| Compound | System | Method | Remark | Log10 of the equilibrium fractional coverage by the intact molecule, ignoring reactions (250 °C) |
|---|---|---|---|---|
| a-HfO₂ (6.7 OH/nm²) | tetrakis(dimethylamido)hafnium adsorbed on a full inhibitor layer of (dimethylamino)dimethyl(3,3,3-trifluoropropyl)silane (bound by SiMe2(C2H4CF3)(NMe2) + H* → SiC5H10F3* + C2H7N; 1.7 per nm²), less one molecule per cell,, 1.19 nm² cell, gas at 10 Pa | transition-state theory on ωB97M-V//r2SCAN+rVV10 | not checked against measurements; one patch of a glass that a learned potential made; with estimated vibrations | -2.5 |